Simulation summary

HSE06 predicts that Ta_i in cubic lanthana in Ia-3 (remark: a lower state may be missing; spin-orbit coupling matters here, and is left out; less sure for a partly filled d or f shell; r2SCAN misplaces the host's 4f levels; an unsure finite-size correction; a charge may not be stable; the host's gap may be too narrow; this method missed its lab check) has an ε(+4/+5) − Ev of 3.26 eV and an Ec − ε(+4/+5) of 1.68 eV.
HSE06 predicts that amorphous gallium zinc oxide (1:2 Ga:Zn) with one O replaced by N (at an O site originally bonded to Ga at 1.89 Å, Ga at 1.95 Å, Zn at 2.09 Å, Zn at 2.15 Å) (remark: a learned potential made the glass; not checked against measurements, and a related check on crystals missed; the RPA puts such levels lower in energy; one site in one model; may include the glass's own relaxation) has an Ec − ε(-1/+1) of 0.91 eV.
LC-ωPBE-D3(BJ)/SMD//B3LYP-D4 gives hydrolytic Si–N scission mediated by aqueous NH3 in a Si(NH2)2(OH)-NH2 cluster representing silicon nitride (3 further explicit waters, etchant at 1 mol/L, direct path with no adduct) (remark: this method missed its lab check; the change with temperature is unreliable; ωB97M-V's Si-N barriers are far below those from measured etch rates) a log10 of the per-bond transition state theory rate in s⁻¹ at 80 °C in 1 M etchant of 2.8.
r2SCAN+rVV10 predicts that the short-circuited W(110)/Pca2_1-Hf0.5Zr0.5O2(001)/W(110) heterostructure (8 cation planes thick, ordered alloy, bcc W strained to fit the film, abrupt single-domain model, polarization counted from cubic fluorite, with Zr in place of all the outermost cations at its top interface, polarized away from the top interface) (remark: not checked against measurements) has an out-of-plane polarization Pz of the film's central structure, evaluated at zero field with cubic fluorite as the reference of 58.5 μC cm⁻², a D at the film center of 59.6 μC cm⁻², an out-of-plane strain εzz in the middle of the film (vs. bulk at the same in-plane lattice constants) of -0.2 % and an average out-of-plane polar cation–anion displacement in the bulk of 0.29 Å.
r²SCAN gives tetragonal titanium trialuminide in I4/mmm (D022 structure, in tension along [100], other stresses relaxed) an elastic modulus E in the small-strain limit of 167 GPa.
r2SCAN+rVV10 gives the etch step (*P)2(*PBr)InBr → the surface without it + InBr(g) (InBr leaving; once the site has reacted with 1 Br2) on bare InP(110) (1.47 nm² cell) (remark: not checked against measurements; a lower path may exist; a spin crossing wasn't calculated) an activation barrier of 2.52 eV and an overall activation energy with desorption included, taken as the largest climb from any state to a later one of 2.83 eV.
LAK on r2SCAN geometries predicts that an In atom (neighbours O at 2.12, 2.14, 2.14, 2.16, 2.22 and 2.43 Å; nearest metal Ga at 3.09 Å; 3.91 Å from the defect) at interstitial H (charge +1; as a hydroxyl; nearest metals Ga at 2.5 Å, Ga at 2.6 Å, In at 2.8 Å, Ga at 2.8 Å and Ga at 2.8 Å) in amorphous indium-gallium oxide (1:5 In:Ga) (remark: such values missed their lab check, which had only other elements; a learned potential made the glass; includes a lasting rearrangement of the glass) has a ¹¹⁵In nuclear quadrupole coupling constant (C_Q) of 279 MHz and a quadrupolar asymmetry parameter ηQ of 0.02.
optB88-vdW//rev-vdW-DF2 gives the reaction Ir(C2H4)2(acac)* → Ir(CH3C(O)CC(CH3)O)(C2H4)2* + H* on Ir(111) precovered with 5.6 CO per nm² (1.61 nm² cell, acac: acetylacetonate) (remark: the same calculation in rev-vdW-DF2 missed its lab check on clean surfaces' barriers; the barrier may be too high, as the path starts above the reactants' lowest state; it binds differently on the clean surface) an ETS(covered) − ETS(clean), both relative to the gas phase of 1.20 eV.
BEEF-vdW on rev-vdW-DF2 geometries gives an ordered monolayer of the silanetriol C8H20O3Si (O-H* + R-Si(OH)3 → O-Si(OH)2R* + H2O, R = octyl) on hydroxylated rutile SnO2(110), with 4.7 terminal OH and 4.7 bridging OH per nm² (3.11 molecules per nm², 2 per cell) (remark: not checked against measurements; sensitive to the slab's thickness; the silanes aren't cross-linked) an energy of reaction per attached molecule starting from the unfunctionalised substrate and the gas (negative if downhill) of -0.63 eV.
r2SCAN-D4//ωB97X-D3(BJ) predicts that the gas-phase dissociative electron attachment e⁻ + Cu(nacnac)(SMe2) → Cu(SMe2) + nacnac⁻ (nacnac: N,N'-dimethyl-2,4-pentanediiminato) (remark: not checked against measurements) has a thermochemical reaction threshold ΔE(0 K) of 2.39 eV.
r2SCAN+rVV10 predicts that a shorted capacitor of polar (Pca21) ZrO2 (001) between Ti-ended TiN(111) electrodes (8 cation planes thick, rock-salt TiN strained to fit the film, abrupt single-domain model, polarization counted from cubic fluorite, with 1 O added for each outermost cation at its top interface, polarized away from the top interface) (remark: the same calculation in HSE06 missed its lab check) has an electron injection barrier at the electrode from which the polarization points away of 1.31 eV, a conduction-band offset from the electrode Fermi level (P toward the interface) of 0.56 eV, a p-type Schottky barrier with polarisation pointing away from the interface of 3.12 eV and an EF − EV at the interface that the polarisation points towards of 3.87 eV.
ωB97X-D3(BJ) gives the complex between the products Pt(NH2)2F4 and HF of the gas-phase Pt(NH2)F5 + NH3 protolysis (triplet) a molar entropy at 298 K and 1 bar referenced to the isolated reactants of -133.8 J/(mol K), a fluorine–hydrogen interatomic distance for the additional bond joining the reactants of 1.46 Å, a Mayer bond order (MBO) of the additional F–H bond linking the reactants of 0.18, a q_Hirshfeld (first reactant fragment) of -0.39 e and an α minus β electron population on the first reactant's atoms of 1.17.
RPBE//rev-vdW-DF2 predicts that the reaction Al(N(CH3)2)2* + ZrCpCl3* → Al(N(CH3)2)2Cl* + ZrCpCl2* on Al-terminated D023-ZrAl3(110) has an activation barrier from reactants adsorbed at infinite separation of 0.54 eV.
HSE06 on r2SCAN geometries predicts that a Ga atom (bonded to 4 O; 3.89 Å from the defect) at interstitial H (charge -1; as H on metal; nearest metals Ga at 1.5 Å, Ga at 2.5 Å, Ga at 2.8 Å, Ga at 3.0 Å and Ga at 3.2 Å) in non-crystalline Ga2O3 (remark: such values missed their lab check; a learned potential made the glass; usually not the lowest form at this charge; includes a lasting rearrangement of the glass) has a ⁷¹Ga QCC (C_Q) of -26.4 MHz.
rev-vdW-DF2//r2SCAN+rVV10 gives the reaction Mg* + F* + H(Me2amd)(g) → Mg(Me2amd)* + HF(g) (Me2amd = N,N'-dimethylacetamidinate) at a top Mg atom (originally bonded to 5 F) on MgF2 surface with (110) orientation (1.58 nm² cell) (remark: not checked against measurements) a ligand uptake energy (negative = exothermic) of 0.47 eV.
r²SCAN gives an In atom (with a share of the trapped electrons; neighbours O at 2.07, 2.09 and 2.20 Å; nearest metal In at 2.86 Å; 1.93 Å from the defect) at an O vacancy (charge 0; the missing O was bonded to 4 In; nearest metals In at 1.5 Å, In at 1.9 Å, In at 2.4 Å, In at 2.6 Å and In at 3.7 Å) in amorphous In-Ga-Zn oxide (In:Ga:Zn = 10:1:1) (remark: a learned potential made the glass; includes a lasting rearrangement of the glass) a gain ΔNs in sphere-integrated s-state occupation, referenced to the same atom in the defect-free system of 0.14.
HSE06 predicts that As_N–Zn_Ga in gallium nitride (charge 0, spin 1/2, about Cs symmetry, nucleus: N with 3 Ga at 1.92 to 1.93 Å and 1 Zn at 1.96 Å, 3.27 Å from the atom with the most spin) has a p-projected spin magnetization within the atom's PAW sphere of 0.047 electrons.
r2SCAN+rVV10 gives the band of the N-H stretch of weakly hydrogen-bonded NH bonded to two Si (one mode per cell) at the reacting site after the step N-H* + Hf(OMe)4 → N-Hf(OMe)3* + MeOH on β-Si3N4(0001) with surface densities of 6.0 nm⁻² for NH2 and 6.0 nm⁻² for NH (1.5 nm² cell) (remark: not checked against measurements; the product may have lower forms) an IR intensity per cell from the dynamic dipole normal to the surface of 12 km/mol.
DD-r2SCAN + one-dimensional multiphonon theory with HSE06 coupling gives Al_i in aluminum nitride (net spin 1 μB at charge 0 and 0 μB at charge -1, in a metastable form at charge -1) (remark: depends on where the coupling is taken; such values missed their lab check badly, and real capture can be far faster) a σn (direct multiphonon, 300 K, q = 0) of 8.2e-18 cm².
HSE06+D3(BJ)//r2SCAN+rVV10 gives Mo_4 on clean monoclinic ZrO2(-111) (lowest form found, unreacted with the surface) (remark: the same calculation in r2SCAN+rVV10 missed its lab check; the program warned about an electronic state) an average binding energy per atom of the supported cluster, free-atom reference (positive = bound) of 3.39 eV and a splitting energy into 2-atom + 2-atom adsorbed clusters of 2.93 eV.
HSE06 predicts that N_O-F complex near the a-HfO2/a-In2O3 interface (2.3 Å into the amorphous In2O3 from interface 1) (remark: one site in one model; includes a wider rearrangement of the stack; an unsure charge correction; its depth differs with its charge; not checked against measurements) has a passivation reaction energy referenced to F2 molecules, with the Fermi level at mid-gap of amorphous In2O3 (negative = exothermic) of -3.28 eV and a DFT reaction energy of HF passivation with 1/2 H2 by-product, EF at mid-gap in amorphous In2O3 (negative values exothermic) of -0.37 eV.
ωB97M-V/C-PCM//B3LYP-D4 gives the aqueous cleavage of the Si-Cl bond of Si(SiH3)3-Cl (a cluster model of silicon after a halogen's etch) by HF (no further explicit waters, etchant at 1 mol/L, direct path with no adduct) (remark: this method missed its lab check) a complexation free energy at 25 °C (reactant complex minus separated reactants) of 20.7 kJ/mol, a relative free energy of the TS (Si-F formation, Si-Cl cleavage and H transfer, separated reactants = 0, 25 °C) of 151.8 kJ/mol and a ΔG(separated reactants → product complex) at 25 °C of 9.5 kJ/mol.
r²SCAN gives interstitial H in cubic BAs in F-43m (net spin 1 μB at charge 0 and 0 μB at charge -1, in a metastable form at charge 0) (remark: such barriers missed their lab check, and real ones can be far lower) a classical electron-capture energy barrier from the crossing of the configuration-coordinate curves, initial charge 0 of 0.46 eV.
RPBE at r2SCAN's lattice gives N on O's site next to N on O's site in cubic Sc2O3 in Ia-3 (charge +2, C2 symmetry) a bond length r(N–N) in the defect center of 1.275 Å.
r²SCAN predicts that an O atom (bonded to 1 In, 1 Ga and 1 Zn; to 1 In, 1 Ga and 2 Zn without the defect; 2.80 Å from the defect) at interstitial H (charge +1; as a hydroxyl; nearest metals Ga at 2.4 Å, Zn at 2.4 Å, Ga at 2.9 Å, Zn at 3.0 Å and In at 3.3 Å) in non-crystalline In–Ga–Zn oxide with [In]:[Ga]:[Zn] = 2:1:2 (remark: such values missed their lab check; a learned potential made the glass; the sign means little, as η is near 1) has a ¹⁷O quadrupolar coupling constant C_Q of 4.56 MHz and a quadrupolar asymmetry parameter ηQ of 0.94.
r²SCAN gives Ti3AlC(001)/m-HfO2(001)/Ti3AlC(001) stack with an interstitial Cl (1.9 Å from the electrode's outer plane at interface 1, 7.5×10¹³ per cm²) (remark: one site in one model; another form of the defect shifts it differently; only its sign was checked against measurements) a ΔΦe, positive for increasing effective work function of -0.04 eV.
r²SCAN predicts that Ta_Hf–Vac_Hf in ordered Hf0.5Zr0.5O2 in Pc (polar orthorhombic phase, Hf and Zr in alternate (001) planes, charge -1) (remark: such values missed their lab check) has an initial-state chemical shift of the oxygen 1s binding energy, referenced to the perfect lattice, for the atom with the higher value of 2 distinct kinds lying 3.0 Å from the centre of the defect of 1.12 eV, an O 1s binding energy shift relative to defect-free bulk in the initial-state approximation (single atom 3.1 Å from the defect centre) of -0.90 eV, an O 1s binding energy shift relative to defect-free bulk in the initial-state approximation (single atom 3.2 Å from the defect centre) of -0.69 eV, an O 1s binding energy shift relative to defect-free bulk in the initial-state approximation (single atom 3.3 Å from the defect centre) of -0.71 eV, an O 1s binding energy shift relative to defect-free bulk in the initial-state approximation (single atom 3.4 Å from the defect centre) of -0.15 eV and an O 1s binding energy shift relative to defect-free bulk in the initial-state approximation (single atom 3.6 Å from the defect centre) of -0.27 eV.
r2SCAN ΔSCF on r2SCAN+rVV10 geometries predicts that a C atom (in C4H10AlO; bonded to 3 H and C; one of 2 alike) of the adsorbed product of the step O-H* + AlMe2(OiPr) → O-AlMe(OiPr)* + CH4 on (001)-oriented anatase TiO2 after surface hydroxylation (4.7 × 10¹⁴ terminal OH groups/cm²) (coverage 0.78 per nm²) (remark: its lab check passed, but had no case like this; the real surface's full reconstruction is left out; the product may have lower forms) has a C 1s BE (vs. E_vac of the adsorbate-free surface, one-point calibration to experiment) of 289.94 eV.
ωB97M-V//r2SCAN+rVV10 predicts that the reaction InCl(g) → InCl* (adsorption of a growth species) on clean GaSb (110) (1.58 nm² cell) (remark: not checked against measurements) has an adsorption energy (negative values indicate binding) of -1.39 eV.
ωB97M-V/SMD//B3LYP-D4 predicts that the aqueous cleavage of the Si-C bond of Si(OH)3-CH3 (a cluster model of a low-k organosilicate) by water (6 further explicit waters, in pure water, dissociative path) (remark: this method missed its lab check) has an effective activation Gibbs energy at 25 °C (maximum rise above the lowest preceding minimum, reactants included) of 197.7 kJ/mol and a per-bond log10 TST rate (rate in s⁻¹) in water alone at T = 25 °C of -21.8.
r2SCAN-D4//ωB97X-D3(BJ) gives the reactant complex of the gas-phase protolysis ReF6 + HN(CH3)2 → Re(N(CH3)2)F5 + HF (doublet) (remark: not checked against measurements; strong spin-orbit coupling is left out) a 298 K enthalpy referenced to the isolated reactants of -82.9 kJ/mol.
r2SCAN on r2SCAN+rVV10 geometries predicts that a Cl atom (in Cl2Sn; bonded to Sn, and to Ti of the surface; one of 2 alike) of reacted SnCl4 (split into Cl2Sn (on Si and Ti) and 2 × Cl (on Ti)) on clean C54 TiSi2(001) surface (coverage 0.64 per nm²) (remark: the thin slab distorts; the surface is metastable, as it has a lower form; other products may be lower) has a ground-state partial charge on Cl from Bader analysis of -0.66 e, a final-state partial charge on Cl from Bader analysis, including the charge of the core hole of -0.05 e and an adsorbate's uptake of Bader electrons in response to core ionisation (overstates the charge transfer) of 0.57.